Computed values

LDA predicts that CdPbTe<sub>2</sub> in R-3m has a lattice constant a of 4.350 Å and a lattice constant c of 21.31 Å.

GGA-PBEsol predicts that a neutral indium-site vacancy (site 3 of 4) in AlIn<sub>2</sub>N<sub>2</sub>P in Cm (36-atom supercell, referenced to the pure elements) has a defect formation energy of 3.91 eV.

GGA-PBE gives a (101) slab of Cu<sub>2</sub>Ca<sub>3</sub>O<sub>4</sub>Cl<sub>2</sub> in I4/mmm (thickness t = 3.8 Å) a mean distance to the nearest neighbour of 2.183 Å, a distance between the film's outermost nuclei of 3.695 Å and a shortest distance between two atoms of 1.925 Å.

r2SCAN+D3(BJ) predicts that a hafnium substitutional on zirconium in a sheet of ZrTiNTe<sub>2</sub> (1 in every 7 substituted) (remark: doubtful) has a work function of 4.51 eV.

LAK predicts that TlScSe<sub>2</sub> in R-3m (remark: doubtful: it includes the strain energy of another functional's geometry) has an energy of formation of -1.37 eV per atom.

PET-MAD-S 1.6+D3(BJ) (machine-learned potential) predicts that the (11-20) surface of ZnSiN2 in R3m (4.6 Å film) has a surface energy of 1.77 J/m².

r²SCAN gives a (11-20) slab of Sn<sub>2</sub>LiAs<sub>2</sub> in R-3m (thickness t = 6.0 Å) (remark: doubtful: it includes the strain energy of another functional's geometry) a surface energy of 0.61 J/m².

GGA-PBEsol predicts that a lead substitutional on antimony (site 2 of 2) in a sheet of GeSb<sub>2</sub>SeTe<sub>3</sub> (+1% in-plane biaxial strain, 1 in 8 substituted) (remark: doubtful) has a work function of 4.87 eV.

GLLB-SC predicts that Sc<sub>4</sub>Sb<sub>3</sub>AsSe<sub>8</sub>Te<sub>4</sub> in R3m has a hole mass (harmonic mean over directions) of 0.290 m_e.

optB88-vdW predicts that a (0001) slab of hcp Ti (thickness t = 15.8 Å) has a work function of 4.67 eV. Experimentally, the (0001) surface of Ti (P63/mmc) has a work function of 4.45 eV (hcp, (0001) face).

vdW-DF-C09 predicts that HFeSe<sub>2</sub> in Pnnm has a largest spin moment on one atom of 0.956 μB.

GGA-PBEsol gives a (100) slab of ordered Al<sub>0.5</sub>Ga<sub>0.5</sub>N in Pca2<sub>1</sub> (thickness t = 8.2 Å) an electron affinity of 3.74 eV.

LDA gives a neutral fluorine interstitial in bct C in I4/mmm (32-atom host supercell) a largest shift of a host atom of 0.461 Å.

r²SCAN predicts that neutral aluminum on the indium site (site 4 of 4) in Al<sub>2</sub>In<sub>2</sub>AsSb<sub>3</sub> in Pm (32-atom host supercell) has a theoretical widest gap near the Fermi level of 0.591 eV and a theoretical gap between filled and empty levels of 0.591 eV.

r²SCAN gives a (11-20) slab of Al<sub>4</sub>TiLa in P6/mmm (thickness t = 4.5 Å) a theoretical band gap of 0.00 eV.

PBEsol+D3 predicts that a (100) slab of MgNa<sub>2</sub>Cl<sub>4</sub> in Pbam (thickness t = 13.7 Å) (remark: doubtful: it includes the strain energy of another functional's geometry) has a surface energy of 0.57 J/m².

GGA-PBE gives a (010) slab of CuCoSi<sub>2</sub> in Pmn2<sub>1</sub> (thickness t = 10.4 Å) a density of states within about 0.2 eV of the Fermi level of 0.425 states/eV per atom.

PET-OMat-S (machine-learned potential) gives a neutral Ge-on-Pt antisite (next to 2 Ge, 6 Pt and 2 Si) in Pt8GeSi3 in C2/m (24-atom cell, from the pure elements) a defect formation energy of 2.07 eV.

r²SCAN gives the (110) surface of zinc-blende InAs in F-43m (6.6 Å film) an ionization potential of 5.14 eV. As measured, it has an ionisation energy of 5.31 eV (single crystal, (110) face, 2.5e+15 carriers per cm³, 300 K, photoelectric emission).

MACE-MPA-0 (machine-learned potential) gives the (001) surface of HfZr2N3 in I4/mmm (6.9 Å film) a surface energy of 1.38 J/m².

GGA-PBEsol gives a (100) slab of CoFe<sub>3</sub> in Pmma (thickness t = 5.9 Å) a surface energy of 2.81 J/m².

LDA predicts that the (010) surface of WMo2 in Fmmm (4.4 Å film) has a density of states within about 0.2 eV of the Fermi level of 1.056 states/eV per atom.

HSE06@PBE gives a phosphorus substitutional on sulfur in AuKS in Cmcm (1 in every 8 substituted) a theoretical widest gap near the Fermi level of 1.399 eV, a theoretical gap between filled and empty levels of 1.158 eV, a net spin moment of the cell of 1 μB and a largest spin moment on one atom of 0.221 μB.

rSCAN predicts that WSSe in P-3m1 (remark: doubtful: it includes the strain energy of another functional's geometry) has an energy of formation of -0.74 eV per atom.